the niobium carbide Nb3C4 [Pm-3m] was studied in r2SCAN, where its V/N equals 12 A^3/atom.